Computed values

[r2SCAN meta-GGA] tetragonal Ca2Ni4PdAs3 (space group P-4m2): first-neighbor distance r(Ni–As) = 2.28 Å, first-neighbor distance r(Ni–Pd) = 2.44 Å, first-neighbor distance r(Ca–Ni) = 3.07 Å
[r2SCAN meta-GGA] Cr2TiS4 (space group Cm): stiffness coefficient c46 = 4.1 GPa
[r2SCAN+rVV10] monoclinic Y4BiAsTe2 (space group P2/m): B_0 = 68 GPa
[r2SCAN meta-GGA] trigonal La2Pd6B (space group P-3m1): boron 2p occupation number per atom = 2.2, occupied B 2p band centre relative to E_F = -5.13 eV